{"formula": "amorphous In-Ga oxide (In:Ga = 1:1)", "case": "O atom (of a hydroxyl; neighbours In at 2.23 Å (which has 5 O), In at 2.27 Å (6 O), In at 2.43 Å (6 O); H at 0.980 Å; 0.98 Å from the defect) at an O vacancy holding two H (charge +2; as one H on metal and a hydroxyl; the missing O was bonded to 2 In and 1 Ga; nearest metals Ga at 1.9 Å, In at 2.3 Å, In at 2.3 Å, Ga at 3.6 Å and In at 3.7 Å)", "xc": "HSE06 on r2SCAN geometries", "remark": "such values missed their lab check; a learned potential made the glass", "¹⁷O quadrupolar coupling constant C_Q [MHz]": -5.17, "electric field gradient asymmetry parameter": 0.82}
{"formula": "O-deficient site (V_O) with 2 H added, close to the a-HfO2/a-InGa3Zn2O8 interface", "case": "in the amorphous InGa3Zn2O8, 2.5 Å away from interface 1", "xc": "HISS", "remark": "one site in one model; includes a wider rearrangement of the stack; a lower structure may be missing; the passivant doesn't stay bonded at the defect; not checked against measurements", "ΔE of the passivation reaction with H2 molecules as reference, EF = midgap of a-InGa3Zn2O8 (ΔE < 0 exothermic) [eV]": -4.33}
{"formula": "CH(ads) on Ni(111)", "case": "surface cell area 0.85 nm²", "xc": "rev-vdW-DF2", "remark": "not checked against measurements", "integral formation energy per adsorbate at 14.2 nm⁻², CH4(g)/H2(g) references [eV]": 1.46, "integral formation energy per adsorbate at 15.3 nm⁻², CH4(g)/H2(g) references [eV]": 1.54, "integral formation energy per adsorbate at 16.5 nm⁻², CH4(g)/H2(g) references [eV]": 1.64, "integral formation energy per adsorbate at 18.9 nm⁻², CH4(g)/H2(g) references [eV]": 1.80}
{"formula": "indium gallium oxide (amorphous, 1 In per 5 Ga)", "case": "Ga atom (bonded to 4 O; 3.94 Å from the defect) at an O vacancy holding one H (charge +1; as H on metal; the missing O was bonded to 1 In and 3 Ga; nearest metals Ga at 2.0 Å, In at 2.3 Å, Ga at 2.4 Å, Ga at 2.9 Å and In at 3.6 Å)", "xc": "DFT (r2SCAN)", "remark": "such values missed their lab check; a learned potential made the glass", "⁷¹Ga C_Q [MHz]": 24.4, "electric field gradient asymmetry parameter": 0.28}
{"formula": "α-cristobalite SiO2(101) with 4.9 single silanols per nm²", "case": "reaction O-Sn(NMe2)3* + O3 → O-Sn(NMe2)2(NMeCH2-OOOH)* (oxidant's insertion; following O-H* + Sn(NMe2)4 → O-Sn(NMe2)3* + HNMe2; the grafted Sn is bonded to one O of the surface), 1.63 nm² cell", "xc": "r2SCAN+rVV10", "remark": "not checked against measurements; a higher saddle may lie on the way; a lower path may exist; one determinant describes ozone poorly", "transition state energy with respect to the isolated reactants [eV]": -0.63, "reverse reaction barrier measured from an intermediate [eV]": 1.98}
{"formula": "substitutional As impurity at a lattice site 1.8 Å beneath the (100) surface of Rh", "xc": "rev-vdW-DF2", "signed vertical distance of As above the clean slab's top atoms [Å]": -1.74, "Δr(As) relative to the lattice site [Å]": 0.08, "shortest As–Rh distance [Å]": 2.58, "Bader charge of the arsenic atom [e]": 0.29, "maximum relaxation distance of any host atom [Å]": 0.02}
{"formula": "amorphous InGaZnO4", "case": "O atom (bonded to 3 In and 1 Zn at 2.06 to 2.41 Å), defect-free, quenched sample 1", "xc": "r2SCAN with semicore states", "remark": "such values missed their lab check; a learned potential made the glass; the sign means little, as η is near 1", "¹⁷O quadrupolar coupling constant C_Q [MHz]": -2.10}
{"formula": "amorphous Si3N4 surface with 4.3 NH2 and 4.3 NH groups per nm²", "case": "surface N atom (bonded to H and Si, and to C of the adsorbate; 0.4 Å below the adsorbate-free surface's top heavy atom) beside reacted MeCHO (inserted into a surface Si-N bond), at a coverage of 0.86/nm²", "xc": "HSE06 ΔSCF on r2SCAN+rVV10 geometries", "remark": "its lab check passed, but had no case like this; one small patch, and a learned potential made the glass; the surface is metastable, as it has a lower form; other products may be lower", "N 1s binding energy (referenced to the vacuum level of the adsorbate-free surface, calibrated to one measured line) [eV]": 402.16, "N 1s core-level shift with respect to the substrate line [eV]": 1.09}
{"formula": "RuAl", "sg": "Pm-3m", "case": "in biaxial tension in (100), equal strains in the plane, free along its normal", "xc": "DFT (r2SCAN)", "remark": "run without spin, though a magnetic state lies lower at the highest stress", "ΔV/V0 at 0.8% biaxial strain [%]": 0.9, "ΔV/V0 at 2% biaxial strain [%]": 2.2, "ΔV/V0 at 4% biaxial strain [%]": 4.7, "ΔV/V0 at 6% biaxial strain [%]": 7.4, "ΔV/V0 at 8% biaxial strain [%]": 10.2, "ΔV/V0 at 10% biaxial strain [%]": 13.2}
{"formula": "originally adsorbate-free bixbyite In2O3(111) following oxygen-to-bromine exchange (6.8 O removed per nm², 2 Br added per O removed)", "case": "reaction O(surface) + Br2(g) → 2 Br(surface) + 1/2 O2(g), 1.78 nm² surface cell", "xc": "RPBE//r2SCAN+rVV10", "remark": "not checked against measurements; a rebuilt layer, which a real surface needn't reach", "integral reaction energy at this coverage, averaged from zero coverage [eV]": 0.13}
{"formula": "V_O near the a-SiO2/a-InGaZnO4 interface", "case": "0.1 Å into the amorphous SiO2 from interface 2, total charge +1, reaction: H in the O vacancy → the vacancy + H on a nearby anion", "xc": "HSE06 + transition-state theory with a kT/h prefactor", "remark": "one path at one site in one model; may include a change elsewhere in the stack; not checked against measurements", "log₁₀ of the forward reaction rate (s⁻¹) including zero-point energy at 125 °C": -8.9, "log₁₀ of the forward reaction rate (s⁻¹) including zero-point energy at 400 °C": 0.2, "log10(k_rev/s⁻¹) with zero-point energy correction at 125 °C": -2.0, "log10(k_rev/s⁻¹) with zero-point energy correction at 400 °C": 4.3}
{"formula": "sulfur at the Σ17 (410)[001] symmetric tilt boundary in face-centered cubic copper", "case": "1 solute atom per 0.79 nm²", "xc": "RPBE", "remark": "the same calculation in r2SCAN missed its lab check", "segregation energy at the preferred site with respect to the substitutional position in bulk Cu (negative = exothermic) [eV]": -0.86}
{"formula": "orthorhombic TiSi2 (titanium disilicide)", "sg": "Fddd, #70", "case": "substrate-free layer, 2.34 nm thick, parallel to the (001) plane, cell axes a, b, c in order of increasing length, number of atomic layers: 11", "xc": "RPBE on rescaled r2SCAN geometries", "density of states at the Fermi level [states/(eV atom)]": 0.485}
{"formula": "the reaction SiH2SiH2* → 2 SiH2* on Si-terminated TaSi2(10-12)", "xc": "harmonic transition-state theory on RPBE//rev-vdW-DF2", "log10 of the site-normalized backward rate constant in s⁻¹ at unit coverages, 300 °C": 9.0}
{"formula": "CH3C(CH)CH3* → CH3C(C)CH3* + H* on Mo(110)", "xc": "optB88-vdW//rev-vdW-DF2", "remark": "the same calculation in rev-vdW-DF2 missed its lab check", "reaction barrier measured from the adsorbed reactant [eV]": 0.42}
{"formula": "bare Ru(0001) surface", "case": "reaction Ru(EtCp)2 → C14H17Ru* + H* (by C-H scission; Ru(EtCp)2 = bis(ethylcyclopentadienyl)ruthenium) at a full inhibitor layer of butanal (bound by butanal → C4H7O* + ½ H2; 3.8 per nm²), less one molecule per cell,, 1.57 nm² supercell", "xc": "r2SCAN+rVV10", "remark": "the inhibitors move aside, over an unknown barrier", "dTS(C–H), reacting atoms [Å]": 1.58, "dTS(H–Ru), reacting atoms [Å]": 1.64, "dTS(C–Ru), reacting atoms [Å]": 2.57}
{"formula": "4H-silicon carbide", "sg": "P63mc, #186", "case": "F_C, 4H structure, F displaced from the hexagonal carbon site on relaxation, defect charge -1", "xc": "hybrid DFT (HSE06)", "remark": "from a small supercell, whose images affect the defect strongly", "F self-force constant along the softest principal axis [eV/Å²]": 3.3, "on-site IFC of F (intermediate axis) [eV/Å²]": 6.2, "on-site spring constant k_max of fluorine in the direction of greatest stiffness [eV/Å²]": 24.8}
{"formula": "H interstitial at Si3N4/polar Al0.25Ga0.75N interfaces", "case": "1.4 Å into the amorphous Si3N4 from interface 1, the metal face, (0001), of Al0.25Ga0.75N against Si3N4, bonded to 1 N at charge +1, bonded to 1 Si at charge -1", "xc": "TASK", "remark": "one site in one model; the defect moves or rebonds away from this site; the same calculation in HSE06 missed its lab check", "ε(+1/-1) − E_VBM, Al0.25Ga0.75N [eV]": 2.55}
{"formula": "wurtzite Al0.67Sc0.33N co-doped with Mg on 4.17% of cation sites and O on 4.17% of anion sites", "case": "fully relaxed, single Al30Sc16Mg2N46O2 SQS", "xc": "r2SCAN+rVV10", "remark": "not checked against measurements", "cell length a [Å]": 3.279, "unit-cell dimension along the c axis [Å]": 4.960}
{"formula": "amorphous phase of In-Ga-Zn-O with 1:1:4 cation stoichiometry", "case": "O atom (bonded to 3 In and 1 Zn; to 3 In and 2 Zn without the defect; 3.08 Å from the defect) at an O vacancy holding two H (charge 0; as two H on metals; the missing O was bonded to 1 In and 3 Zn; nearest metals Zn at 1.9 Å, Zn at 2.1 Å, Zn at 2.3 Å, In at 2.6 Å and Zn at 3.1 Å)", "xc": "LAK on r2SCAN geometries", "remark": "such values missed their lab check; a learned potential made the glass", "¹⁷O quadrupolar coupling constant C_Q [MHz]": -0.84}
{"formula": "CH2N* on Al/Ir-terminated IrAl(110)", "xc": "r2SCAN+rVV10//rev-vdW-DF2", "remark": "the same calculation in rev-vdW-DF2 missed its lab check", "ΔE_form with CH4, NH3 and H2 gases as the energy reference [eV]": 1.14}
{"formula": "uncharged aqueous species [WF5(OH)]", "case": "octahedrally coordinated, singlet spin state", "xc": "B3LYP-D4/C-PCM with no outer waters", "shortest W–F bond distance [Å]": 1.871, "max. W-F bond distance [Å]": 1.891, "tungsten–hydroxide bond length [Å]": 1.790}
{"formula": "phosphosilicate glass (PSG) with P:Si = 1:8 (Si32P4O74 model)", "case": "reaction Si-O + H2O → Si-OH + H-O of one molecule with one Si-O bond, product state for one 1.63 Å Si–O bond chosen for a low-energy transition state, attacked Si bonded to 4 O, leaving O bonded to 2 Si with a bond angle of 126°", "xc": "r2SCAN+rVV10", "remark": "the glass is a bond-switching model", "net atomic charge on the attacked Si (Bader) [e]": 3.26, "Bader charge on the leaving O atom [e]": -1.48, "Bader charge of the molecule-derived O [e]": -1.48, "net Bader charge on the transferring H [e]": 0.67}
{"formula": "free-standing (111) slab of polar orthorhombic (Pca21) ZrO2 with 5 cation layers", "case": "polar c axis, -3% in-plane biaxial strain, unpassivated, face labels refer to the polarization before relaxation", "xc": "r2SCAN on r2SCAN+rVV10 geometries", "remark": "not checked against measurements; the film left that phase as it relaxed, and what it became depends on the search", "slab excess energy over the equally strained bulk, divided by the combined area of both faces [J/m2]": 0.981, "relative energy (unstrained monoclinic P21/c bulk taken as zero) [meV per cation]": 404.2, "vacuum level on the side the polarization points toward minus that on the opposite side [eV]": 0.00}
{"formula": "dissociative electron ionisation of isolated Mn(CO)5 (products: Mn(CO)4, CO⁺, 2 e⁻)", "xc": "B2GP-PLYP-D3(BJ)//ωB97X-D3(BJ)", "remark": "not checked against measurements; the double hybrid and the other functionals disagree; a ground state's spin is unsure; spin-contaminated", "Eth (thermochemical, 0 K) [eV]": 16.80}
{"formula": "h-boron nitride", "case": "Vac_B, at the measured lattice, charge -1, spin 1, about D3h symmetry, nucleus: N with 3 B at 1.44 to 1.47 Å, 2.45 Å from the atom with the most spin, mean of 6 alike", "xc": "hybrid DFT (HSE06)", "¹⁴N isotropic hyperfine coupling constant [MHz]": 5.13, "¹⁴N dipolar HFCC A_dip (A∥ = A_iso + 2A_dip) [MHz]": 0.88, "¹⁴N quadrupole coupling constant e²qQ/h [MHz]": -0.15, "asymmetry parameter η": 0.60, "atomic spin population (Voronoi partitioning) [electrons]": 0.027, "s-orbital spin population in the atom's PAW sphere [electrons]": 0.004}
{"formula": "the aqueous oxidation of the Ge-Si bond of GeH(SiH3)(OH)-SiH3 (a cluster model of SiGe) by H2O2", "case": "3 further explicit waters, etchant at 1 mol/L, multistep oxidation", "xc": "r2SCAN-D4/SMD//B3LYP-D4", "remark": "this method missed its lab check; the change with temperature is unreliable; ωB97M-V's barriers for Ge and SiGe are far above those from measured etch rates", "log10(k_Eyring/s⁻¹) per bond at 80 °C with 1 mol/L etchant": 1.1}
{"formula": "wurtzite GaN alloyed with Ca and Hf at 25% and 25% of the cation sites, respectively", "case": "fully relaxed, single Ga24Ca12Hf12N48 SQS", "xc": "DFT (LDA)", "remark": "not checked against measurements", "vL along c at constant D [km s⁻¹]": 5.41}
{"formula": "solid Fe(tBu-amd)2", "case": "molecular crystal, space group Aea2, 2 formula units per primitive cell", "xc": "rev-vdW-DF2", "remark": "this method missed its lab check on differences between like compounds; probably too high, as the crystal has no thermal expansion or disorder; a very soft mode may overstate the entropy and pressure", "S_gas − S_solid at 298 K and 1 bar [J/(mol K)]": 289}
{"formula": "adsorbate-free buckled-dimer Si(100)-p(2×2) surface", "case": "one impact of a neutral 25 eV H atom, impact along the surface normal, target point offset 0.1 Å from the highest Si, lateral distances 0.10 Å to top Si and 1.82 Å to subsurface Si (1.4 Å deep), substrate temperature 0 K", "xc": "RPBE on r2SCAN geometries", "remark": "not checked against measurements; the pseudopotentials make the closest collision's repulsion too low; one trajectory, not a mean; too near zero to tell its sign", "E_final − E_initial (relaxed slab + outgoing species at rest vs. untouched slab + free projectile) [eV]": 0.16}
{"formula": "HfO2 with the monoclinic P21/c crystal structure", "case": "film constrained in plane to the (111) net of the polar phase, biaxially strained by -3%, in its own energetically favored orientation", "xc": "DFT (r2SCAN)", "remark": "not checked against measurements; the monoclinic phase is strongly distorted", "energy relative to the polar orthorhombic Pca2_1 film [meV per formula unit]": -30.7}
{"formula": "gas-phase electron-impact dissociative ionization e + Nb(O)H → NbO⁺ + H + 2e", "xc": "B2GP-PLYP-D3(BJ)//ωB97X-D3(BJ)", "remark": "not checked against measurements", "Eth (thermochemical, 0 K) [eV]": 9.77}